With r2SCAN+rVV10, we obtain for a single Ni atom adsorbed on Mg(0001) (remark: the adatom is metastable, as it's lower once it enters or rearranges the surface) a distance to the nearest Mg atom (at its lowest site) of 2.38 Å, a height above the clean surface's outermost atom (at its lowest site) of 1.36 Å and a magnitude of its Hirshfeld spin moment (at its lowest site) of 0.00 μB.